Computed values

According to r2SCAN+rVV10, AlN in the flat-layer P6_3/mmc-type hexagonal structure (planarity imposed), with Zn on 4.17% and Ta on 2.08% of cation sites (zero pressure, one Al45Zn2TaN48 SQS) (remark: not checked against measurements) has a lattice constant a of 3.301 Å and a lattice constant c of 4.173 Å.

According to DFT-r2SCAN, W(B) in B1 N1 (F-43m, no. 216) (remark: the spin is unsure) has a local moment on the W atom (charge 0, in its PAW sphere) of 0.86 μB.

According to DFT-r2SCAN, a •N≡Al2Ga center near the SiO2 interface with polar Al0.25Ga0.75N surfaces (1.0 Å deep in Al0.25Ga0.75N, interface 2, N-face (000-1) Al0.25Ga0.75N/SiO2) (remark: one site in one model; shallow levels aren't counted) has a stable charge with the Fermi level at the VBM of Al0.25Ga0.75N of 0.00 e and a stable charge with the Fermi level at the CBM of Al0.25Ga0.75N of -1 e.

At the r2SCAN+rVV10 level, the reaction [C2F3O2]* + MoCl5 → Cl* + [C2F3O2]MoCl4 at a full inhibitor layer of CF3COOH (bound by CF3COOH + NH2* → C2O2F3* + NH3; 3.4 per nm²), less one molecule per cell, on amorphous Si3N4 with 4.3 NH2 and 4.3 NH per nm² (1.16 nm² cell) (remark: one patch of a glass that a learned potential made; the slab has a lower form) shows a reacting Mo-O distance at the transition state of 2.44 Å, a reacting Cl-Si distance at the transition state of 2.43 Å, a reacting Mo-Cl distance at the transition state of 2.36 Å and a reacting O-Si distance at the transition state of 2.26 Å.

At the B2GP-PLYP-D3(BJ)//ωB97X-D3(BJ) level, the gas-phase dissociative electron attachment e⁻ + AlH2(OEt) → AlH(OEt) + H⁻ (remark: not checked against measurements) shows a thermochemical threshold energy at 0 K of 3.00 eV.

At the HSE06 ΔSCF on r2SCAN+rVV10 geometries level, a C atom (in C4H8O; bonded to H, O and C, and to O of the surface) of reacted butanal (inserted into a surface Si-O bond) on am-SiO2 with a surface OH concentration of 4.1 per nm² (adsorbate coverage of 0.69 per nm²) (remark: its lab check passed, but had no case like this; one small patch, and a learned potential made the glass; the surface is metastable, as it has a lower form; other products may be lower) shows a core-level C 1s binding energy (from the vacuum level of the adsorbate-free surface, calibrated to one measured line) of 294.14 eV.

At the ωB97M-V without VV10//ωB97X-D3(BJ) level, gaseous GaF3(SMe2) (name: (dimethyl sulfide)trifluorogallium) shows a dipole moment of 6.57 D.

According to one-shot HSE06 on r2SCAN+rVV10 orbitals and geometries, a free-standing (010) film of 6 cation layers cut from antipolar orthorhombic (Pbca) HfO2 (indexed on a 10.0 × 5.2 × 5.0 Å cell, in-plane lattice relaxed, with areas as cut, bare) (remark: this method missed its lab check; the k-mesh can miss a band edge) has an ionisation energy (from the bulk band edge, mean of both faces) of 10.07 eV.